Computed values

* clean TiN(100) surface, surface Ti atom (bonded to 5 N, and to O and Al of the adsorbate; 0.1 Å below the adsorbate-free surface's top heavy atom) beside the adsorbed product of the step AlMe2(OiPr) → AlMe(OiPr)* + Me*, coverage 0.86 per nm²: r2SCAN+rVV10 (remark: the program warned about the relaxation's electronic state; the product may have lower forms) distance from Ti to its nearest bonded N neighbour 2.00 Å, maximum bond distance r_max(Ti–N) 2.29 Å, titanium–oxygen bond distance to the adsorbate 2.24 Å, titanium–aluminum bond distance to the adsorbate 2.51 Å
* pristine Cu(111), Ti atom (bonded to 4 N, and to Cu of the surface) of intact adsorbed Ti(NMe2)4, coverage 0.67 per nm²: r2SCAN+rVV10 distance from Ti to its nearest bonded N neighbour 1.91 Å, maximum bond distance r_max(Ti–N) 2.02 Å, interatomic distance of the Ti-Cu bond (adsorbate to substrate) 3.09 Å, height h above the top non-H atom of the adsorbate-free slab 2.9 Å